amorphous InGaZnO4 (cooled at 3 K/ps), O atom (bonded to 1 In, 1 Ga and 2 Zn; to 1 In, 1 Ga and 1 Zn without the defect; 3.73 Å from the defect) at an O vacancy holding two H (charge 0; as two H on metals; the missing O was bonded to 2 In, 1 Ga and 1 Zn; nearest metals Ga at 1.7 Å, Zn at 2.0 Å, In at 2.2 Å, In at 2.6 Å and Zn at 3.3 Å) by r²SCAN (remark: not checked against measurements; a learned potential made the glass; with the core hole its sign may differ) -> initial-state O 1s binding-energy shift (relative to its element's mean in the defect-free film) 0.60 eV, initial-state O 1s binding-energy shift (relative to the same atom without the defect) 0.48 eV